Simulation summary

La- and H-doped o-HfO2 (Pca2₁), La on 3.12% of cation sites and H on 1.56% of anion sites, no applied stress, Hf31LaO63H quasirandom supercell (one configuration), homogeneous reversal via polar-spacer layer interchange by r²SCAN (remark: not checked against measurements) => energy of the reversed state relative to the start, with the dopants left in place 15.0 meV per formula unit, spontaneous polarization (half the charge switched along c) 50.1 μC/cm²
polar orthorhombic (Pca21) HfO2 with Gd on 6.25% of the cation sites and compensating vacancies on 1.56% of the O sites, (111) film at -3% biaxial strain, one quasi-random Hf30Gd2O63 cell, uniform polarization reversal with the polar and spacer layers swapping roles by GGA-PBEsol (remark: not checked against measurements) => energy of the reversed state relative to the start, with the dopants left in place 20.5 meV per formula unit, spontaneous polarization (half the charge switched along c) 54.4 μC/cm²
polar orthorhombic (Pca21) Hf0.5Zr0.5O2 with Ce on 12.5% of the cation sites, (001) film at -2% biaxial strain, one quasi-random Hf14Zr14Ce4O64 cell, uniform polarization reversal with oxygen crossing the cation planes, through Pbcm by GGA-PBEsol (remark: not checked against measurements) => energy of the reversed state relative to the start, with the dopants left in place 0.1 meV per formula unit, spontaneous polarization (half the charge switched along c) 71.2 μC/cm²
polar Pca2₁ Hf0.5Zr0.5O2 with cation-site fractions of 3.12% Y and 3.12% P, no applied stress, Hf15Zr15YPO64 quasirandom supercell (one configuration), homogeneous reversal via polar-spacer layer interchange by LDA (remark: not checked against measurements) => energy of the reversed state relative to the start, with the dopants left in place 30.5 meV per formula unit, spontaneous polarization (half the charge switched along c) 51.1 μC/cm²
scandium-doped HfO2 in the polar Pca2_1 phase, Sc on 12.5% of cation sites with compensating V_O on 3.12% of O sites, (001)-oriented film at 0% epitaxial strain, biaxial, one Hf28Sc4O62 special quasirandom structure, uniform switching in which polar layers become spacers and vice versa by r²SCAN (remark: not checked against measurements) => energy of the reversed state relative to the start, with the dopants left in place 28.4 meV per formula unit, spontaneous polarization (half the charge switched along c) 43.6 μC/cm²
polar Pca2₁ HfO2 with cation-site fractions of 3.12% Sr and 6.25% Nb, no applied stress, Hf29Nb2SrO64 quasirandom supercell (one configuration), homogeneous reversal via polar-spacer layer interchange by LDA (remark: not checked against measurements) => energy of the reversed state relative to the start, with the dopants left in place -0.5 meV per formula unit, spontaneous polarization (half the charge switched along c) 57.0 μC/cm²